DFT results

GGA-PBEsol gives Zr2SbP [P63/mmc] a phonon-limited basal-plane resistivity at 300 K of 26.78 μΩ·cm, a phonon resistivity ρph parallel to c at T = 300 K of 27.15 μΩ·cm, a dimensionless electron–phonon coupling λel-ph of 0.140 and a mean free path le of conduction electrons at 300 K of 16.14 nm.

r²SCAN gives RbKAu2SeS [Amm2] (-1% biaxial strain in the (001) plane) a unit-cell parameter a of 6.653 Å, a lattice constant b of 6.546 Å, a c lattice constant of 8.256 Å, a density of 5.815 g/cm^3, an average nearest-neighbor distance of 2.675 Å and a d_min(S–first shell) of 2.318 Å.

QSGW gives InNbO4 [Cmmm] a calculated bandgap energy of 4.6 eV.

SevenNet-0 (machine-learned potential) gives ordered Nb0.2Ta0.8 [I4/mmm] a formation energy from the elements of 0.0 eV per atom.

HSE gives cubic diamond (C) (shear strain of +2.25% between the [001] and [110] directions) a lowest zone-center optical phonon frequency (negative if imaginary) of 1343 cm-1.

PBEsol+DMFT predicts that gallium cobalt fluoride (GaCoF6) [R-3] has a long-time d-shell moment in the paramagnet (maximum over sites) of 3.819 μB and a largest instantaneous d-shell moment m_inst of 3.840 μB.

GGA-PBEsol gives magnesium mercury zinc sulfide (MgHgZn2S4) [P-4m2] (remark: without LO-TO splitting) a top zone-centre optical mode of 379 cm-1.

MACE-MPA-0 (machine-learned potential) predicts that erbium indium oxide (Er3InO) [Pm-3m] has a GH of 52.32 GPa, an E_VRH of 128.1 GPa, an elastic stiffness constant C11 of 136.3 GPa, an elastic stiffness constant C12 of 48.14 GPa, an elastic stiffness constant C44 of 58.68 GPa and a Poisson's ratio (Voigt–Reuss–Hill average) of 0.225.